Computed values

r2SCAN+rVV10 gives the reaction Si-CH3 + HBr → Si-Br + CH4 of one molecule with one Si-CH3 bond in Si22C22O33H66 model of organosilicate glass (SiCOH) with a methyl-to-silicon ratio of 1 (pre-reaction complex at one 1.85 Å Si–C bond chosen for a low-energy transition state, attacked Si bonded to 2 O and 2 C, leaving C bonded to 3 H and 1 Si at 111°, 111° and 113° to that bond) (remark: the glass is a bond-switching model) a distance between the attacked Si and the leaving C of 1.85 angstrom, a Si–Br distance (attacked atom to the molecule's Br) of 4.23 angstrom, a distance between the attacking molecule's bromine and the transferring hydrogen of 1.43 angstrom and a distance between the leaving C and the transferred H of 3.12 angstrom.